{"formula": "wurtzite GaN with Hf on 6.25% of the cation sites and compensating vacancies on 2.08% of the cation sites", "case": "stress-free, one quasi-random Ga44Hf3N48 cell, single domain", "xc": "HSE06", "remark": "not checked against measurements", "piezoelectric modulus e33 [C/m2]": 0.90, "piezoelectric modulus e31 [C/m2]": -0.37, "piezoelectric modulus e15 [C/m2]": -0.28, "effective e31 of a clamped film [C/m2]": -0.62}
{"formula": "polar orthorhombic (Pca21) HfO2 with Ti on 3.12% of the cation sites", "case": "fully relaxed, one Hf31TiO64 special quasirandom structure (SQS), single-domain, x_1 along the long axis and x_3 along P, with P referenced to fluorite", "xc": "r2SCAN+rVV10", "remark": "not checked against measurements", "piezoelectric modulus e33 [C/m2]": -1.47, "piezoelectric modulus e31 [C/m2]": -1.85, "piezoelectric modulus e32 [C/m2]": -1.59, "piezoelectric modulus e15 [C/m2]": -0.31, "piezoelectric modulus e24 [C/m2]": 0.65}
{"formula": "(Mg, Sn)-codoped w-AlN with Mg on 8.33% and Sn on 8.33% of cation sites", "case": "fully relaxed, single Al40Mg4Sn4N48 SQS, single domain", "xc": "r2SCAN+rVV10", "remark": "not checked against measurements", "piezoelectric modulus e33 [C/m2]": 1.64, "piezoelectric modulus e31 [C/m2]": -0.64, "piezoelectric modulus e15 [C/m2]": -0.36, "effective e31 of a clamped film [C/m2]": -1.16}
{"formula": "Pca2_1 Hf0.5Zr0.5O2:Sn with 6.25% Sn on the cation sublattice and 1.56% uncompensated O vacancies on the O sublattice", "case": "fully relaxed, one Hf15Zr15Sn2O63 special quasirandom structure (SQS), single-domain, x_1 along the long axis and x_3 along P, with P referenced to fluorite", "xc": "r2SCAN", "remark": "not checked against measurements", "piezoelectric modulus e33 [C/m2]": -1.40, "piezoelectric modulus e31 [C/m2]": -2.35, "piezoelectric modulus e32 [C/m2]": -1.82, "piezoelectric modulus e15 [C/m2]": -0.38, "piezoelectric modulus e24 [C/m2]": 0.62}
{"formula": "polar orthorhombic (Pca21) HfO2 with Sr on 3.12% of the cation sites and compensating vacancies on 1.56% of the O sites", "case": "(111) film at -2% biaxial strain, one quasi-random Hf31SrO63 cell, single domain, axis 1 the long one and 3 along the polarization as counted from fluorite", "xc": "PBEsol", "remark": "not checked against measurements", "piezoelectric modulus e33 [C/m2]": -1.75, "piezoelectric modulus e31 [C/m2]": -1.17, "piezoelectric modulus e32 [C/m2]": -1.64, "piezoelectric modulus e15 [C/m2]": -0.14, "piezoelectric modulus e24 [C/m2]": 0.64}
{"formula": "polar orthorhombic (Pca21) Hf0.5Zr0.5O2 with Se on 3.12% of the anion sites", "case": "fully relaxed, one Hf16Zr16O62Se2 special quasirandom structure (SQS), single-domain, x_1 along the long axis and x_3 along P, with P referenced to fluorite", "xc": "r2SCAN", "remark": "not checked against measurements", "piezoelectric modulus e33 [C/m2]": -1.52, "piezoelectric modulus e31 [C/m2]": -1.60, "piezoelectric modulus e32 [C/m2]": -2.02, "piezoelectric modulus e15 [C/m2]": -0.30, "piezoelectric modulus e24 [C/m2]": 0.55}
{"formula": "(Zn, Sn)-codoped w-AlN with Zn on 12.5% and Sn on 12.5% of cation sites", "case": "fully relaxed, single Al36Zn6Sn6N48 SQS, single domain", "xc": "HSE06", "remark": "not checked against measurements", "piezoelectric modulus e33 [C/m2]": 1.44, "piezoelectric modulus e31 [C/m2]": -0.61, "piezoelectric modulus e15 [C/m2]": -0.36, "effective e31 of a clamped film [C/m2]": -1.05}
{"formula": "(Li, Hf)-codoped w-GaN with Li on 2.08% and Hf on 4.17% of cation sites", "case": "fully relaxed, single Ga45Hf2LiN48 SQS, single domain", "xc": "r2SCAN+rVV10", "remark": "not checked against measurements", "piezoelectric modulus e33 [C/m2]": 0.93, "piezoelectric modulus e31 [C/m2]": -0.45, "piezoelectric modulus e15 [C/m2]": -0.30, "effective e31 of a clamped film [C/m2]": -0.72}